1. ordered W₀.₂₅Mo₀.₇₅Te₂ (Imm2, No. 44): DFT (LDA) (remark: doubtful: it includes the strain energy of another functional's geometry) formation energy -0.17 eV/atom
2. cubic TiH₂: MACE-MPA-0 (machine-learned potential) (remark: doubtful: the cell is unstable against strain in DFT) shear modulus (Hill average) 64.72 GPa, Young's modulus (Hill average) 171.3 GPa, elastic constant C11 220.7 GPa, elastic constant C12 132.4 GPa, elastic constant C44 83.63 GPa, Poisson's ratio (Hill average) 0.324